Calculated properties

tetragonal YC2 (space group I4/mmm) was studied in r2SCAN, where its directionally averaged linear thermal expansion coefficient αL at 100 K equals 4.9 10⁻⁶/K, its directionally averaged linear thermal expansion coefficient αL at 200 K equals 8.6 10⁻⁶/K, its directionally averaged linear thermal expansion coefficient αL at 300 K equals 10.1 10⁻⁶/K, its directionally averaged linear thermal expansion coefficient αL at 400 K equals 10.8 10⁻⁶/K, its directionally averaged linear thermal expansion coefficient αL at 500 K equals 11.2 10⁻⁶/K and its directionally averaged linear thermal expansion coefficient αL at 700 K equals 11.6 10⁻⁶/K. Measurements on it find a linear thermal expansion coefficient of 11.1 10⁻⁶/K (298 K).
Within r2SCAN, C15b HfNi5 is found to have a directionally averaged linear thermal expansion coefficient αL at 1000 K of 11.1 10⁻⁶/K and a directionally averaged linear thermal expansion coefficient αL at 1300 K of 11.1 10⁻⁶/K.
Within r2SCAN, 2H-CuScO2 (space group P63/mmc) is found to have a directionally averaged linear thermal expansion coefficient αL at 100 K of -0.4 10⁻⁶/K, a directionally averaged linear thermal expansion coefficient αL at 200 K of 2.3 10⁻⁶/K, a directionally averaged linear thermal expansion coefficient αL at 300 K of 3.9 10⁻⁶/K, a directionally averaged linear thermal expansion coefficient αL at 400 K of 4.7 10⁻⁶/K, a directionally averaged linear thermal expansion coefficient αL at 500 K of 5.1 10⁻⁶/K and a directionally averaged linear thermal expansion coefficient αL at 700 K of 5.6 10⁻⁶/K.
Within r2SCAN, trigonal Ba5Nb4O15 (space group P-3m1) is found to have a directionally averaged linear thermal expansion coefficient αL at 100 K of 8.9 10⁻⁶/K, a directionally averaged linear thermal expansion coefficient αL at 200 K of 11.8 10⁻⁶/K, a directionally averaged linear thermal expansion coefficient αL at 300 K of 12.9 10⁻⁶/K, a directionally averaged linear thermal expansion coefficient αL at 400 K of 13.4 10⁻⁶/K, a directionally averaged linear thermal expansion coefficient αL at 500 K of 13.7 10⁻⁶/K and a directionally averaged linear thermal expansion coefficient αL at 700 K of 14.0 10⁻⁶/K.
Within r2SCAN, tetragonal Zr3GeO8 (space group I-42m) is found to have a directionally averaged linear thermal expansion coefficient αL at 200 K of 5.0 10⁻⁶/K, a directionally averaged linear thermal expansion coefficient αL at 300 K of 6.4 10⁻⁶/K, a directionally averaged linear thermal expansion coefficient αL at 400 K of 7.1 10⁻⁶/K, a directionally averaged linear thermal expansion coefficient αL at 500 K of 7.5 10⁻⁶/K, a directionally averaged linear thermal expansion coefficient αL at 700 K of 7.9 10⁻⁶/K and a directionally averaged linear thermal expansion coefficient αL at 1000 K of 8.1 10⁻⁶/K.
defect chalcopyrite MnGa2Se4 was studied in r2SCAN, where its directionally averaged linear thermal expansion coefficient αL at 100 K equals 5.0 10⁻⁶/K, its directionally averaged linear thermal expansion coefficient αL at 200 K equals 7.6 10⁻⁶/K, its directionally averaged linear thermal expansion coefficient αL at 300 K equals 8.3 10⁻⁶/K, its directionally averaged linear thermal expansion coefficient αL at 400 K equals 8.6 10⁻⁶/K, its directionally averaged linear thermal expansion coefficient αL at 500 K equals 8.7 10⁻⁶/K and its directionally averaged linear thermal expansion coefficient αL at 700 K equals 8.9 10⁻⁶/K.
Within r2SCAN, V3S4 (space group P63/m) is found to have a directionally averaged linear thermal expansion coefficient αL at 1000 K of 13.8 10⁻⁶/K and a directionally averaged linear thermal expansion coefficient αL at 1300 K of 13.9 10⁻⁶/K.
Within r2SCAN, tetragonal Ba3SiO5 (space group I4/mcm) is found to have a directionally averaged linear thermal expansion coefficient αL at 100 K of 14.1 10⁻⁶/K, a directionally averaged linear thermal expansion coefficient αL at 200 K of 17.3 10⁻⁶/K, a directionally averaged linear thermal expansion coefficient αL at 300 K of 18.3 10⁻⁶/K, a directionally averaged linear thermal expansion coefficient αL at 400 K of 18.8 10⁻⁶/K and a directionally averaged linear thermal expansion coefficient αL at 500 K of 19.1 10⁻⁶/K.
Within r2SCAN, KZn2(BO3)Cl2 (space group R32) is found to have a directionally averaged linear thermal expansion coefficient αL at 100 K of 6.3 10⁻⁶/K, a directionally averaged linear thermal expansion coefficient αL at 200 K of 9.3 10⁻⁶/K, a directionally averaged linear thermal expansion coefficient αL at 300 K of 10.3 10⁻⁶/K, a directionally averaged linear thermal expansion coefficient αL at 400 K of 10.9 10⁻⁶/K and a directionally averaged linear thermal expansion coefficient αL at 500 K of 11.2 10⁻⁶/K.
rhombohedral Bi2Se3 (space group R-3m) was studied in r2SCAN+rVV10, where its directionally averaged linear thermal expansion coefficient αL at 1000 K equals 14.8 10⁻⁶/K.
Within r2SCAN, L12 ScAl3 (space group Pm-3m) is found to have a directionally averaged linear thermal expansion coefficient αL at 1000 K of 13.9 10⁻⁶/K and a directionally averaged linear thermal expansion coefficient αL at 1300 K of 14.1 10⁻⁶/K.
Within r2SCAN, B2 IrAl is found to have a directionally averaged linear thermal expansion coefficient αL at 100 K of 4.1 10⁻⁶/K, a directionally averaged linear thermal expansion coefficient αL at 200 K of 6.7 10⁻⁶/K, a directionally averaged linear thermal expansion coefficient αL at 300 K of 7.6 10⁻⁶/K, a directionally averaged linear thermal expansion coefficient αL at 400 K of 8.0 10⁻⁶/K, a directionally averaged linear thermal expansion coefficient αL at 500 K of 8.2 10⁻⁶/K and a directionally averaged linear thermal expansion coefficient αL at 700 K of 8.4 10⁻⁶/K.
rhombohedral YOF (space group R-3m) was studied in r2SCAN, where its directionally averaged linear thermal expansion coefficient αL at 1000 K equals 13.4 10⁻⁶/K.
cubic ordered Mg0.125Zn0.875Se (space group F-43m) was studied in r2SCAN, where its directionally averaged linear thermal expansion coefficient αL at 100 K equals 3.8 10⁻⁶/K, its directionally averaged linear thermal expansion coefficient αL at 200 K equals 6.9 10⁻⁶/K, its directionally averaged linear thermal expansion coefficient αL at 300 K equals 7.8 10⁻⁶/K, its directionally averaged linear thermal expansion coefficient αL at 400 K equals 8.1 10⁻⁶/K, its directionally averaged linear thermal expansion coefficient αL at 500 K equals 8.2 10⁻⁶/K and its directionally averaged linear thermal expansion coefficient αL at 700 K equals 8.4 10⁻⁶/K.
Within r2SCAN, monoclinic Sr2YRuO6 (space group P2_1/c) is found to have a directionally averaged linear thermal expansion coefficient αL at 1000 K of 9.7 10⁻⁶/K.
monoclinic ordered NiGe0.75Si0.25 (space group P2_1/m) was studied in r2SCAN, where its directionally averaged linear thermal expansion coefficient αL at 100 K equals 6.6 10⁻⁶/K, its directionally averaged linear thermal expansion coefficient αL at 200 K equals 10.5 10⁻⁶/K, its directionally averaged linear thermal expansion coefficient αL at 300 K equals 11.7 10⁻⁶/K, its directionally averaged linear thermal expansion coefficient αL at 400 K equals 12.1 10⁻⁶/K, its directionally averaged linear thermal expansion coefficient αL at 500 K equals 12.4 10⁻⁶/K and its directionally averaged linear thermal expansion coefficient αL at 700 K equals 12.7 10⁻⁶/K.
Bi2SiO5 (space group Cmc21) was studied in r2SCAN, where its directionally averaged linear thermal expansion coefficient αL at 100 K equals 3.6 10⁻⁶/K, its directionally averaged linear thermal expansion coefficient αL at 200 K equals 5.1 10⁻⁶/K, its directionally averaged linear thermal expansion coefficient αL at 300 K equals 5.9 10⁻⁶/K, its directionally averaged linear thermal expansion coefficient αL at 400 K equals 6.4 10⁻⁶/K, its directionally averaged linear thermal expansion coefficient αL at 500 K equals 6.7 10⁻⁶/K and its directionally averaged linear thermal expansion coefficient αL at 700 K equals 7.1 10⁻⁶/K.
Within r2SCAN, hexagonal CaCdGe (space group P-62m) is found to have a directionally averaged linear thermal expansion coefficient αL at 100 K of 13.6 10⁻⁶/K, a directionally averaged linear thermal expansion coefficient αL at 200 K of 17.0 10⁻⁶/K, a directionally averaged linear thermal expansion coefficient αL at 300 K of 17.8 10⁻⁶/K, a directionally averaged linear thermal expansion coefficient αL at 400 K of 18.1 10⁻⁶/K, a directionally averaged linear thermal expansion coefficient αL at 500 K of 18.3 10⁻⁶/K and a directionally averaged linear thermal expansion coefficient αL at 700 K of 18.5 10⁻⁶/K.
hexagonal Mg4IrPdSi2 (space group P-6m2) was studied in r2SCAN, where its directionally averaged linear thermal expansion coefficient αL at 1000 K equals 12.7 10⁻⁶/K.
Within r2SCAN, alpha-B (space group R-3m) is found to have a directionally averaged linear thermal expansion coefficient αL at 100 K of 0.3 10⁻⁶/K, a directionally averaged linear thermal expansion coefficient αL at 200 K of 1.8 10⁻⁶/K, a directionally averaged linear thermal expansion coefficient αL at 300 K of 3.6 10⁻⁶/K, a directionally averaged linear thermal expansion coefficient αL at 400 K of 4.9 10⁻⁶/K, a directionally averaged linear thermal expansion coefficient αL at 500 K of 5.9 10⁻⁶/K and a directionally averaged linear thermal expansion coefficient αL at 700 K of 6.9 10⁻⁶/K. Experiment gives B (phase not stated) a linear thermal expansion coefficient of 5 10⁻⁶/K (296 K, boron fibre, density 2.4 g/cm3).
epsilon-W2C was studied in r2SCAN, where its directionally averaged linear thermal expansion coefficient αL at 1000 K equals 6.6 10⁻⁶/K and its directionally averaged linear thermal expansion coefficient αL at 1300 K equals 6.8 10⁻⁶/K.
Within r2SCAN, orthorhombic BaY2ZnO5 (space group Pnma) is found to have a directionally averaged linear thermal expansion coefficient αL at 100 K of 5.9 10⁻⁶/K, a directionally averaged linear thermal expansion coefficient αL at 200 K of 9.6 10⁻⁶/K, a directionally averaged linear thermal expansion coefficient αL at 300 K of 11.1 10⁻⁶/K, a directionally averaged linear thermal expansion coefficient αL at 400 K of 11.8 10⁻⁶/K, a directionally averaged linear thermal expansion coefficient αL at 500 K of 12.1 10⁻⁶/K and a directionally averaged linear thermal expansion coefficient αL at 700 K of 12.5 10⁻⁶/K.
2H-MoSe2 (space group P63/mmc) was studied in r2SCAN+rVV10, where its directionally averaged linear thermal expansion coefficient αL at 1000 K equals 8.5 10⁻⁶/K and its directionally averaged linear thermal expansion coefficient αL at 1300 K equals 8.5 10⁻⁶/K.
Within r2SCAN+rVV10, Bi6WO12 (space group R-3) is found to have a directionally averaged linear thermal expansion coefficient αL at 100 K of 6.9 10⁻⁶/K, a directionally averaged linear thermal expansion coefficient αL at 200 K of 8.1 10⁻⁶/K, a directionally averaged linear thermal expansion coefficient αL at 300 K of 8.5 10⁻⁶/K, a directionally averaged linear thermal expansion coefficient αL at 400 K of 8.7 10⁻⁶/K, a directionally averaged linear thermal expansion coefficient αL at 500 K of 8.8 10⁻⁶/K and a directionally averaged linear thermal expansion coefficient αL at 700 K of 8.9 10⁻⁶/K.